* am-Ta2O5 with a surface OH concentration of 4.7 per nm², Cl atom (in Cl2HHfO; bonded to Hf; accepting an H bond from O; one of 2 alike) of the adsorbed product of the step O-HfCl3* + H2O → O-HfCl2(OH)* + HCl (earlier: HfCl4 binds at O-H and loses Cl as HCl), adsorption density 0.79 nm⁻²: r2SCAN+rVV10 (remark: one small patch, and a learned potential made the glass; the surface is metastable, as it has a lower form; the product may have lower forms) r(Cl-Hf) 2.47 Å, accepted H-bond length (H···acceptor, O donor) 2.41 Å, vertical distance above the highest heavy atom of the adsorbate-free surface 0.4 Å
* β-Si3N4(0001) surface with 6.0 NH2 and 6.0 NH groups per nm², Cl atom (in ClH4HfN2; bonded to Hf; accepting an H bond from N) of the adsorbed product of the step N-HfCl2(NH2)* + NH3 → N-HfCl(NH2)2* + HCl (earlier: HfCl4 binds at N-H and loses Cl as HCl, then NH3 replaces the grafted group's Cl with NH2, releasing HCl), adsorption density 0.67 nm⁻²: r2SCAN+rVV10 (remark: the product may have lower forms) r(Cl-Hf) 2.56 Å, accepted H-bond length (H···acceptor, N donor) 2.35 Å, vertical distance above the highest heavy atom of the adsorbate-free surface 2.5 Å
* α-cristobalite SiO2(101) with 4.9 single silanols per nm², Cl atom (in Cl2H2HfN; bonded to Hf; one of 2 alike) of the adsorbed product of the step O-HfCl3* + NH3 → O-HfCl2(NH2)* + HCl (earlier: HfCl4 binds at O-H and loses Cl as HCl), coverage 0.61 per nm²: r2SCAN+rVV10 (remark: the product may have lower forms) r(Cl-Hf) 2.33 Å, vertical distance above the highest heavy atom of the adsorbate-free surface 2.9 Å
* clean m-ZrO2(-111), Cl atom (bonded to Hf, and to 2 Zr of the surface) of intact adsorbed HfCl4, adsorption density 0.75 nm⁻²: r2SCAN+rVV10 (remark: partly dissociated, with a bond stretched by over 18%) r(Cl-Hf) 2.74 Å, shortest Cl(adsorbate)–Zr(surface) bond length 2.94 Å, maximum Cl–Zr bond distance to the substrate 3.06 Å, vertical distance above the highest heavy atom of the adsorbate-free surface 1.1 Å
* hydroxylated wurtzite ZnO(0001), with 5.6 bridging OH per nm², Cl atom (in Cl3Hf; bonded to Hf) of the adsorbed product of the step O-H* + HfCl4 → O-HfCl3* + HCl, coverage 0.92 per nm²: r2SCAN+rVV10 (remark: the slab has an unscreened polarization field; the product may have lower forms) r(Cl-Hf) 2.36 Å, vertical distance above the highest heavy atom of the adsorbate-free surface 3.9 Å
* am-HfO2 with a surface OH concentration of 6.7 per nm², Cl atom (bonded to Hf of the surface; accepting an H bond from O) of reacted SOCl2 (split into ClO2S (with O from the slab, on Hf) and Cl (on Hf)), adsorption density 0.84 nm⁻²: r2SCAN+rVV10 (remark: one small patch, and a learned potential made the glass; other products may be lower) r(Cl_ads–Hf_surf) 2.81 Å, accepted H-bond length (H···acceptor, O donor) 2.39 Å, vertical distance above the highest heavy atom of the adsorbate-free surface -0.8 Å